| crystal | theory | remark | result |
|---|---|---|---|
| Ni/β-Si3N4(0001) (single adatom, clean surface) | transition-state theory on r2SCAN+rVV10 | this method missed its lab check on barriers; functionals disagree on its spin; the surface is metastable, as it has a lower form | per-path rate constant for hopping in the lowest-barrier direction at 25 °C 5.1e-11 s⁻¹; per-path rate constant for hopping in the lowest-barrier direction at 100 °C 2.1e-06 s⁻¹; per-path rate constant for hopping in the lowest-barrier direction at 250 °C 0.39 s⁻¹; per-path rate constant for hopping in the lowest-barrier direction at 400 °C 330 s⁻¹ |
| isolated Bi adatom on Cl-terminated Si(100)-(2×1) (one Cl per dimer atom) | transition-state theory on HSE06//r2SCAN+rVV10 with r2SCAN+rVV10's prefactor | the same calculation in r2SCAN+rVV10 missed its lab check on barriers; the adatom is metastable, as it's lower once it enters or rearranges the surface; only a scale, as the barrier is under 3 kT | per-path rate constant for hopping in the lowest-barrier direction at 25 °C 3.3e+11 s⁻¹; per-path rate constant for hopping in the lowest-barrier direction at 100 °C 3.4e+11 s⁻¹; per-path rate constant for hopping in the lowest-barrier direction at 250 °C 3.4e+11 s⁻¹; per-path rate constant for hopping in the lowest-barrier direction at 400 °C 3.5e+11 s⁻¹ |
| H/Pt(100) (single adatom) | transition-state theory on PBEsol with r2SCAN+rVV10's prefactor | the same calculation in r2SCAN+rVV10 missed its lab check on barriers | per-path rate constant for hopping in the lowest-barrier direction at 25 °C 2.2e+09 s⁻¹; per-path rate constant for hopping in the lowest-barrier direction at 100 °C 1.5e+10 s⁻¹; per-path rate constant for hopping in the lowest-barrier direction at 250 °C 1.3e+11 s⁻¹; per-path rate constant for hopping in the lowest-barrier direction at 400 °C 4.6e+11 s⁻¹ |
| single cobalt adatom on Ta(110) whose surface layer is a quarter Si | transition-state theory on PBEsol with r2SCAN+rVV10's prefactor | not checked against measurements; the adatom is metastable, as it's lower once it enters or rearranges the surface; probably depends on the cell's size; the added element's arrangement is assumed | per-path rate constant for hopping in the lowest-barrier direction at 25 °C 2.5e-09 s⁻¹; per-path rate constant for hopping in the lowest-barrier direction at 100 °C 5.1e-05 s⁻¹; per-path rate constant for hopping in the lowest-barrier direction at 250 °C 4.3 s⁻¹; per-path rate constant for hopping in the lowest-barrier direction at 400 °C 2300 s⁻¹ |
| Pd/Mo(100) (single adatom) | transition-state theory on PBEsol | the same calculation in r2SCAN+rVV10 missed its lab check on barriers | per-path rate constant for hopping in the lowest-barrier direction at 25 °C 0.40 s⁻¹; per-path rate constant for hopping in the lowest-barrier direction at 100 °C 150 s⁻¹; per-path rate constant for hopping in the lowest-barrier direction at 250 °C 130000 s⁻¹; per-path rate constant for hopping in the lowest-barrier direction at 400 °C 5.5e+06 s⁻¹ |
| lone Ag ad-atom directly on MgO(100), with no layer in between | transition-state theory on r2SCAN+rVV10 | this method missed its lab check on barriers | per-path rate constant for hopping in the lowest-barrier direction at 25 °C 1.4e+09 s⁻¹; per-path rate constant for hopping in the lowest-barrier direction at 100 °C 4.7e+09 s⁻¹; per-path rate constant for hopping in the lowest-barrier direction at 250 °C 1.9e+10 s⁻¹ |
| a single Ag adatom on W(110) under 1.5% of biaxial compression | transition-state theory on RPBE with r2SCAN+rVV10's prefactor | not checked against measurements | per-path rate constant for hopping in the lowest-barrier direction at 25 °C 1.3e+09 s⁻¹; per-path rate constant for hopping in the lowest-barrier direction at 100 °C 4.6e+09 s⁻¹; per-path rate constant for hopping in the lowest-barrier direction at 250 °C 1.9e+10 s⁻¹ |
| Pb on graphene (one adsorbed atom) | transition-state theory on rev-vdW-DF2 with r2SCAN+rVV10's prefactor | the same calculation in r2SCAN+rVV10 missed its lab check on barriers; only a scale, as the barrier is under 3 kT | per-path rate constant for hopping in the lowest-barrier direction at 25 °C 2.3e+11 s⁻¹; per-path rate constant for hopping in the lowest-barrier direction at 100 °C 2.4e+11 s⁻¹; per-path rate constant for hopping in the lowest-barrier direction at 250 °C 2.5e+11 s⁻¹; per-path rate constant for hopping in the lowest-barrier direction at 400 °C 2.6e+11 s⁻¹ |